When the initial uptake of tricarbonyl(trimethylenemethane)ruthenium after the inhibitor acetic acid (100 Pa; a full layer wherever it stays) on a-MoO3 vs. a-SiO2 substrate pair (the former modeling Mo native oxide with 4.1 OH/nm², the latter with 4.1 OH/nm²) (precursor partial pressure 10 Pa) is calculated with transition-state theory on r2SCAN+rVV10 (no better than guessing on published processes) (remark: this method missed its lab check on sticking probabilities; first steps on ideal surfaces, not a film's selectivity; one patch of a glass that a learned potential made; the reference surface relaxed to a lower form; the slab has a lower form; this approach missed its lab check on selectivity; uptake on SiO2 may be too high; uptake on oxidised Mo is rough), the log₁₀ of the uptake selectivity ratio, oxidized Mo over SiO2, at 150 °C is 1.9 and the log₁₀ of the uptake selectivity ratio, oxidized Mo over SiO2, at 250 °C is 1.9.